Se6TaTe2W3 in No. 187, neutral tungsten monovacancy (next to 6 Se), 36-atom host supercell, chemical potentials taken from the elemental phases by rVV10 => E_form 3.90 eV
BiCuPd14 in No. 38, neutral copper-on-palladium antisite defect (site 2 of 7), 32-atom host supercell, chemical potentials taken from the elemental phases by r2SCAN => E_form -0.26 eV
Ta3W5 in No. 229, neutral nitrogen interstitial, 32-atom supercell, W-rich conditions by HSE06 (remark: doubtful: it includes the strain energy of another functional's geometry) => E_form -0.80 eV
La5Pb3S in No. 193, neutral sulfur monovacancy, 36-atom host supercell, chemical potentials taken from the elemental phases by PET-OMat-S (machine-learned potential) => E_form 4.29 eV
GePt2Si2 in No. 2, neutral platinum monovacancy (9-fold site), 30-atom host supercell, chemical potentials taken from the elemental phases by PBEsol => E_form 2.60 eV
Ge5S2Se2Te in No. 8, neutral germanium monovacancy (next to 1 S, 3 Se and 2 Te), 30-atom host supercell, chemical potentials taken from the elemental phases by BLYP (remark: doubtful: it includes the strain energy of another functional's geometry) => E_form -0.23 eV
GePt4Si3Ti4 in No. 121, neutral titanium-on-platinum antisite defect, 24-atom host supercell, chemical potentials taken from the elemental phases by r2SCAN => E_form 4.74 eV
CdSb2 in No. 98, neutral antimony-on-cadmium antisite defect, 24-atom supercell, Cd-rich conditions by PBEsol => E_form 1.09 eV
SSe2Te3Zn6 in No. 8, neutral zinc self-interstitial, 24-atom host supercell, chemical potentials taken from the elemental phases by rMS-RPBEl (remark: doubtful: it includes the strain energy of another functional's geometry) => E_form 2.12 eV
Y2Sc5InN8 in R3m, neutral Y vacancy (site 2 of 2), 48-atom cell, from the pure elements by PET-OMat-S (machine-learned potential) => E_form 7.83 eV
BiO4Te in No. 9, neutral tellurium-on-bismuth antisite defect (8-fold site), 24-atom host supercell, chemical potentials taken from the elemental phases by HSE06 (remark: doubtful: it includes the strain energy of another functional's geometry) => E_form 2.96 eV
Cu8PdSc3 in No. 156, neutral scandium monovacancy (next to 12 Cu, 3 Pd and 1 Sc), 36-atom host supercell, chemical potentials taken from the elemental phases by r2SCAN => E_form 3.39 eV
ScTi3 in No. 59, neutral scandium-on-titanium antisite defect (site 1 of 2), 32-atom supercell, Ti-rich conditions by PBEsol => E_form 0.02 eV
BiSbSnTe4, neutral tellurium-on-antimony antisite defect in a sheet, 28-atom host supercell, chemical potentials taken from the elemental phases by MS1 (remark: doubtful: it includes the strain energy of another functional's geometry) => E_form 1.00 eV
I6KRbSr2 in No. 146, neutral strontium monovacancy (site 2 of 2), 30-atom host supercell, chemical potentials taken from the elemental phases by PBEsol => E_form 7.09 eV
Hg4SeTe3 in No. 31, neutral hydrogen interstitial, 32-atom host supercell, chemical potentials taken from the elemental phases by r2SCAN (remark: doubtful: it includes the strain energy of another functional's geometry) => E_form 1.14 eV
Bi3Ca5 in No. 193, neutral calcium monovacancy (3-fold site), 32-atom supercell, Ca-rich conditions by HSE06 (remark: doubtful: it includes the strain energy of another functional's geometry) => E_form 1.31 eV
B4InSb5 in No. 8, neutral indium-on-antimony antisite defect (next to 3 B), 30-atom host supercell, chemical potentials taken from the elemental phases by HSE06 (remark: doubtful: it includes the strain energy of another functional's geometry) => E_form 0.91 eV
In7GaSe6S2 in P3m1, neutral S interstitial, 48-atom cell, from the pure elements by PET-OMat-S+D3(BJ) (machine-learned potential) => E_form 0.81 eV
BCo6Si2 in No. 189, neutral cobalt-on-silicon antisite defect, 27-atom host supercell, chemical potentials taken from the elemental phases by r2SCAN => E_form 1.14 eV
Si8Ta2Ti3Zr3 in No. 6, neutral zirconium monovacancy (site 2 of 3), 32-atom host supercell, chemical potentials taken from the elemental phases by PBEsol => E_form 3.46 eV
SeTe3Zn4 in No. 215, neutral zinc self-interstitial, 32-atom host supercell, chemical potentials taken from the elemental phases by r2SCAN+D3(BJ)-ATM+SOC (remark: doubtful: it includes the strain energy of another functional's geometry) => E_form 2.50 eV
CaIn5Pd in No. 123, neutral calcium monovacancy, 28-atom host supercell, chemical potentials taken from the elemental phases by PET-OMat-S (machine-learned potential) => E_form 1.66 eV
Ag5Cu4 in No. 107, neutral silver monovacancy (site 1 of 5), 36-atom supercell, Ag-rich conditions by HSE06 (remark: doubtful: it includes the strain energy of another functional's geometry) => E_form 0.67 eV
HfIn4Pd5 in No. 123, neutral palladium monovacancy (site 2 of 3), 40-atom host supercell, chemical potentials taken from the elemental phases by PET-OMAD-S (machine-learned potential) => E_form 1.80 eV
C4HfSiTi6 in No. 187, neutral carbon monovacancy (site 2 of 2), 48-atom host supercell, chemical potentials taken from the elemental phases by PBEsol => E_form 2.11 eV
CSY2 in No. 166, neutral sulfur self-interstitial, 28-atom host supercell, chemical potentials taken from the elemental phases by LDA (remark: doubtful: it includes the strain energy of another functional's geometry) => E_form 0.29 eV
O4TiZn2 in No. 227, neutral titanium-on-zinc antisite defect, 28-atom host supercell, chemical potentials taken from the elemental phases by r2SCAN+rVV10 => E_form -1.74 eV
Ag3RbTe2 in No. 164, neutral tellurium monovacancy, 36-atom host supercell, chemical potentials taken from the elemental phases by LDA (remark: doubtful: it includes the strain energy of another functional's geometry) => E_form 2.18 eV
GeSi9Sn2 in No. 1, neutral tin self-interstitial, 24-atom host supercell, chemical potentials taken from the elemental phases by PBEsol (remark: doubtful) => E_form 2.78 eV
AlHO4Sr3 in No. 140, neutral strontium monovacancy (10-fold site), 36-atom host supercell, chemical potentials taken from the elemental phases by PBEsol => E_form 8.05 eV
MoNb3TaW3 in No. 160, neutral niobium monovacancy (next to 3 Mo, 6 Nb, 1 Ta and 4 W), 32-atom host supercell, chemical potentials taken from the elemental phases by WC (remark: doubtful: it includes the strain energy of another functional's geometry) => E_form 4.09 eV